* gas-phase EI fragmentation pathway RuOF4 + e⁻ → RuF4 + O⁺ + 2e⁻: CCSD(T)//ωB97X-D3(BJ) (remark: not checked against measurements; some of this molecule's thresholds have a large triples correction) thermochemical threshold at 0 K 17.04 eV
* gas-phase dissociative ionization e⁻ + V(vinyl)Cl3 → V(vinyl)Cl2⁺ + Cl + 2 e⁻: ωB97M-V//ωB97X-D3(BJ) (remark: not checked against measurements; a ground state's spin is unsure) thermochemical threshold at 0 K 11.47 eV
* dissociative (e,2e) reaction of gas-phase NH leading to H⁺ and atomic N: ωB97M-V//ωB97X-D3(BJ) (remark: not checked against measurements) thermochemical threshold at 0 K 16.91 eV
* gas-phase DEA reaction WH2 + e⁻ → WH⁻ + H: PBE0-D3(BJ)//ωB97X-D3(BJ) (remark: not checked against measurements) thermochemical threshold at 0 K 2.01 eV
* gas-phase dissociative ionization e⁻ + AsMe2(iPr) → AsMe2⁺ + iPr + 2 e⁻: B2GP-PLYP-D3(BJ)//ωB97X-D3(BJ) (remark: not checked against measurements) thermochemical threshold at 0 K 10.33 eV
* gas-phase dissociative electron attachment e⁻ + Ge(CH2SiMe3)Cl3 → GeCl3 + CH2SiMe3⁻: r2SCAN-D4//ωB97X-D3(BJ) (remark: not checked against measurements) thermochemical threshold at 0 K 2.43 eV
* gas-phase dissociative electron attachment e⁻ + PtMe2 → PtMe + CH3⁻: B2GP-PLYP-D3(BJ)//ωB97X-D3(BJ) (remark: not checked against measurements; includes a large, rough spin-orbit shift) thermochemical threshold at 0 K 2.82 eV
* gas-phase dissociative electron attachment e⁻ + ZnEt(NCO) → Zn(NCO)⁻ + C2H5: PBE0-D3(BJ)//ωB97X-D3(BJ) (remark: not checked against measurements) thermochemical threshold at 0 K 0.78 eV
* gas-phase dissociative ionization e⁻ + MeCp → C5H4⁺ (SMILES [C]1C=CC=C1) + CH3 + 2 e⁻, parent molecule: methylcyclopentadienyl radical: B2GP-PLYP-D3(BJ)//ωB97X-D3(BJ) (remark: not checked against measurements) thermochemical threshold at 0 K 12.88 eV
* gas-phase DEA reaction MoF4Cl2 + e⁻ → MoF3Cl2⁻ + F: CCSD(T)//ωB97X-D3(BJ) (remark: not checked against measurements; some of this molecule's thresholds have a large triples correction) thermochemical threshold at 0 K -0.50 eV
* the gas-phase dissociative ionization e⁻ + Nb(O)Me3 → NbMe3⁺ + O + 2 e⁻: CCSD(T)//ωB97X-D3(BJ) (remark: not checked against measurements; some of this molecule's thresholds have a large triples correction) thermochemical threshold at 0 K 14.69 eV
* gas-phase ion-pair formation e⁻ + Hf(NEt2) → Hf⁺ + NEt2⁻ + e⁻: ωB97M-V//ωB97X-D3(BJ) (remark: not checked against measurements; spin-contaminated; an atom's spin-orbit lowering may be too small) thermochemical threshold at 0 K 9.62 eV